Computed values

Li₃AgHg [C2/c] by r2SCAN → σ_abs/V for a small spherical nanoparticle in water at λ = 400–700 nm 25 μm²/μm³, σ_abs/V for a small spherical nanoparticle in water at λ = 700–1350 nm 2.6 μm²/μm³
Ca3Al2Si2 [Immm] by r2SCAN → σ_abs/V for a small spherical nanoparticle in water at λ = 400–700 nm 12 μm²/μm³, σ_abs/V for a small spherical nanoparticle in water at λ = 700–1350 nm 5.0 μm²/μm³
Sc2HfTaC4 [P2/m] by r2SCAN → σ_abs/V for a small spherical nanoparticle in water at λ = 400–700 nm 21 μm²/μm³, σ_abs/V for a small spherical nanoparticle in water at λ = 700–1350 nm 8.2 μm²/μm³
YMg₄Rh [Pmma] by r2SCAN → σ_abs/V for a small spherical nanoparticle in water at λ = 400–700 nm 22 μm²/μm³, σ_abs/V for a small spherical nanoparticle in water at λ = 700–1350 nm 5.0 μm²/μm³
Ba3Ag2Ge2 [C2/m] by r2SCAN → σ_abs/V for a small spherical nanoparticle in water at λ = 400–700 nm 21 μm²/μm³, σ_abs/V for a small spherical nanoparticle in water at λ = 700–1350 nm 7.3 μm²/μm³
La4Cu3In [Pmm2] by r2SCAN → σ_abs/V for a small spherical nanoparticle in water at λ = 400–700 nm 22 μm²/μm³, σ_abs/V for a small spherical nanoparticle in water at λ = 700–1350 nm 5.2 μm²/μm³
LaRhPdGa₂ [I4̄m2] by r2SCAN → σ_abs/V for a small spherical nanoparticle in water at λ = 400–700 nm 23 μm²/μm³, σ_abs/V for a small spherical nanoparticle in water at λ = 700–1350 nm 5.9 μm²/μm³
CaRhIn [Pnma] by r2SCAN → σ_abs/V for a small spherical nanoparticle in water at λ = 400–700 nm 21 μm²/μm³, σ_abs/V for a small spherical nanoparticle in water at λ = 700–1350 nm 5.6 μm²/μm³
LaPtSi₂ [Cmcm] by r2SCAN → σ_abs/V for a small spherical nanoparticle in water at λ = 400–700 nm 18 μm²/μm³, σ_abs/V for a small spherical nanoparticle in water at λ = 700–1350 nm 7.2 μm²/μm³
ScTeSe [Cmcm] by r2SCAN+rVV10 → σ_abs/V for a small spherical nanoparticle in water at λ = 400–700 nm 13 μm²/μm³, σ_abs/V for a small spherical nanoparticle in water at λ = 700–1350 nm 5.9 μm²/μm³
Ho2Mo3Si4 [P21/c] by r2SCAN → σ_abs/V for a small spherical nanoparticle in water at λ = 400–700 nm 12 μm²/μm³, σ_abs/V for a small spherical nanoparticle in water at λ = 700–1350 nm 4.9 μm²/μm³
UB₄ [P4/mbm] by r2SCAN → σ_abs/V for a small spherical nanoparticle in water at λ = 400–700 nm 15 μm²/μm³, σ_abs/V for a small spherical nanoparticle in water at λ = 700–1350 nm 4.6 μm²/μm³
Ca₈Pd₂Sb [C2/m] by r2SCAN → σ_abs/V for a small spherical nanoparticle in water at λ = 400–700 nm 34 μm²/μm³, σ_abs/V for a small spherical nanoparticle in water at λ = 700–1350 nm 7.4 μm²/μm³
Mn₃CrTe₄ [P3̄m1] by r2SCAN → σ_abs/V for a small spherical nanoparticle in water at λ = 400–700 nm 9.2 μm²/μm³, σ_abs/V for a small spherical nanoparticle in water at λ = 700–1350 nm 3.9 μm²/μm³
LaRh₂B₂C [I4/mmm] by r2SCAN → σ_abs/V for a small spherical nanoparticle in water at λ = 400–700 nm 15 μm²/μm³, σ_abs/V for a small spherical nanoparticle in water at λ = 700–1350 nm 7.1 μm²/μm³
AgGa₁₄Al [P4/mmm] by r2SCAN → σ_abs/V for a small spherical nanoparticle in water at λ = 400–700 nm 2.1 μm²/μm³, σ_abs/V for a small spherical nanoparticle in water at λ = 700–1350 nm 0.65 μm²/μm³